Calculated properties

We ran LDA on a Si-for-P substitution (SiP) (site 1 of 2) in Al3InGa2P3As3 in Cm (1 in 9) and found that its computed maximum gap around the Fermi energy is 1.209 eV and its computed electronic gap between occupied and empty levels is 0.000 eV.

Experiment gives Mg0.2Zn0.8O (alloy, wurtzite, P63mc) an optical gap of 3.75 eV (film, 300 K, nominal composition, Mg fraction 0.1725 by EDX, Tauc plot of absorption). When an Al-for-Zn substitution (AlZn) (site 2 of 2) in ordered Mg0.2Zn0.8O in I-4m2 (25% Al) is calculated with PW91, the computed maximum gap around the Fermi energy is 0.601 eV and the computed electronic gap between occupied and empty levels is 0.000 eV.

We ran PBE0@PBE on Rb2Pt3S4 in Fmmm and found that its computed maximum gap around the Fermi energy is 3.196 eV and its computed electronic gap between occupied and empty levels is 3.196 eV.

We ran revPBE+D3(BJ) on a neutral O self-interstitial (O(i)) in ordered Ge0.75Si0.25O2 in Cmmm (24-atom cell) and found that its computed maximum gap around the Fermi energy is 1.736 eV and its computed electronic gap between occupied and empty levels is 1.736 eV.

As measured, SiO2 (α-quartz, P3121) has a band gap of 8.9 eV. When silica (SiO2) in P1 is calculated with PBEsol, the computed maximum gap around the Fermi energy is 5.700 eV and the computed electronic gap between occupied and empty levels is 5.700 eV.

When a neutral Te monovacancy (VTe) (site 1 of 2) in Ge4SSeTe2 in Pm (32-atom cell) is calculated with PBE, the computed maximum gap around the Fermi energy is 0.415 eV and the computed electronic gap between occupied and empty levels is 0.415 eV.

We ran LDA+U on a Cu-for-Be substitution (CuBe) in BeZnO2 in P3m1 (1 in 9) and found that its computed maximum gap around the Fermi energy is 1.285 eV and its computed electronic gap between occupied and empty levels is 0.705 eV.

When a Cd-for-In substitution (CdIn) in InGaAl2Sb4 in P1 (1 in 4) is calculated with r2SCAN, the computed maximum gap around the Fermi energy is 0.739 eV and the computed electronic gap between occupied and empty levels is 0.000 eV.